With r²SCAN, we obtain for In₂Te (P3̄m1) a calculated band gap of 0.00 eV.
In experiments on Si3N4 (amorphous), the band gap is 5.0 eV (stoichiometric). Calculations on β-silicon nitride (P6₃/m) with HSE yield a calculated band gap of 5.79 eV.
Calculations on fluorite-type strontium bromide with DSH+SOC yield a calculated band gap of 6.89 eV.
With DD-RSH-CAM, we obtain for ordered LiIn₀.₅Al₀.₅Se₂ (I4̄) a calculated band gap of 3.83 eV.